First-principles data

According to r²SCAN, VRh3 (space group P6_3/mmc, No. 194) has a reflectance at 450 nm of 74 %, a reflectance at 550 nm of 73 %, a reflectance at 633 nm of 73 % and a reflectance at 650 nm of 72 %. According to r2SCAN+rVV10, Sr2PdZn (space group R3m, No. 160) has a reflectance at 450 nm of 49 %, a reflectance at 550 nm of 60 %, a reflectance at 633 nm of 66 % and a reflectance at 650 nm of 67 %. According to r²SCAN, Zr6PtSi2 (space group P-62m) has a reflectance at 450 nm of 52 %, a reflectance at 550 nm of 56 %, a reflectance at 633 nm of 59 % and a reflectance at 650 nm of 59 %. At the r²SCAN level, MgMnPt2 (space group I4/mmm, No. 139) shows a reflectance at 450 nm of 62 %, a reflectance at 550 nm of 59 %, a reflectance at 633 nm of 61 % and a reflectance at 650 nm of 62 %. According to r²SCAN, ordered IrGa0.5Al1.5 (space group Pmc2_1, No. 26) has a reflectance at 450 nm of 41 %, a reflectance at 550 nm of 43 %, a reflectance at 633 nm of 44 % and a reflectance at 650 nm of 43 %. At the r²SCAN level, TiNb3Ir4 (space group P4/mmm, No. 123) shows a reflectance at 450 nm of 60 %, a reflectance at 550 nm of 57 %, a reflectance at 633 nm of 54 % and a reflectance at 650 nm of 53 %. According to r²SCAN, La2MgAu4Sn (space group P-3m1) has a reflectance at 450 nm of 46 %, a reflectance at 550 nm of 55 %, a reflectance at 633 nm of 55 % and a reflectance at 650 nm of 55 %. According to r²SCAN, Hf2TaBi (space group P4/mmm) has a reflectance at 450 nm of 49 %, a reflectance at 550 nm of 49 %, a reflectance at 633 nm of 53 % and a reflectance at 650 nm of 54 %.